Calculated properties

Formula, Symmetry, System, Method, Result, experimental value
TaW intermetallic, Cmmm, -3.6% biaxial strain in the (100) plane, DFT-PBEsol, density of states within about 0.2 eV of the Fermi energy 0.629 states/eV per atom; avg. Fermi velocity vF 7.264 10⁵ m/s; elastic strain energy 58.03 meV/atom; direction-averaged in-plane stress σip (positive for tension) -16.52 GPa, -
Sr2TiZrO6 (strontium titanium zirconium oxide), Fm-3m, -, MACE-MPA-0 (machine-learned potential), formation energy per atom -3.32 eV atom⁻¹, -
berndtite (SnS2), P-3m1, +2.4% biaxial strain in the (0001) plane, PBE+D3(BJ), lattice constant a 3.755 Å; cell length c 5.662 Å; mass per unit volume 4.390 g/cm3; average nearest-neighbor distance ⟨dNN⟩ 2.607 Å; shortest S nearest-neighbour distance 2.607 Å; longest S–X distance (X = first-shell neighbor) 2.607 Å, "unstrained SnS2 (berndtite, P-3m1): density = 4.5 g/cm³ (synthetic); unstrained SnS2 (hexagonal, P-3m1): a = 3.648, c = 5.899 Å"
cubic LuH2, -, -1% biaxial strain in the (001) plane, PBEsol+D3(BJ), density of states within about 0.2 eV of the Fermi energy 0.186 states/eV per atom; avg. Fermi velocity vF 7.335 10⁵ m/s; elastic strain energy 1.166 meV/atom; direction-averaged in-plane stress σip (positive for tension) -1.616 GPa, -